compound, space group, system, method, result
Cu2Si2Sr, I4/mmm, spin-orbit: if heavy, r²SCAN, "phonon-limited resistivity at 300 K along the most conductive direction (r2SCAN, with any spin-orbit correction) 7.76 micro-ohm cm; resistivity along the most resistive direction divided by that along the least resistive (r²SCAN, any spin-orbit correction included) 1.52; r2SCAN Ziman electron-phonon resistivity at 77 K, SOC-corrected where applicable 1.32 micro-ohm cm; relative increase in electron-phonon resistivity with temperature at 300 K in r²SCAN (spin-orbit correction included, if any) 0.384 % per K; τ_Drude (300 K, r2SCAN, SOC-corrected where applicable) 14.3 fs; unscreened free-carrier plasma energy (r2SCAN meta-GGA, any SOC correction included) 5.83 eV"
K3O, R-3c, spin-orbit: if heavy, r²SCAN, "phonon-limited resistivity at 300 K along the most conductive direction (r2SCAN, with any spin-orbit correction) 20.33 micro-ohm cm; resistivity along the most resistive direction divided by that along the least resistive (r²SCAN, any spin-orbit correction included) 2.35; ρ_ph(77 K) from Ziman's resistivity formula 5.62 micro-ohm cm; relative increase in electron-phonon resistivity with temperature at 300 K in r²SCAN (spin-orbit correction included, if any) 0.363 % per K; τ_Drude (300 K, r2SCAN, SOC-corrected where applicable) 35.3 fs; unscreened free-carrier plasma energy (r2SCAN meta-GGA, any SOC correction included) 2.05 eV"